First-principles data

1. Pt(111) with 3.7 F per nm² on its terrace, etch step *PtF + *F → PtF2(g) (the Pt is an adatom, and takes F from the terrace), 1.07 nm² cell: r²SCAN+rVV10 (remark: its electronic state is in doubt) interatomic Pt-F distance in the activated complex (bond made by the reaction) 1.99 Å, lower bound on the magnitude of the transition-state imaginary frequency 35 cm^-1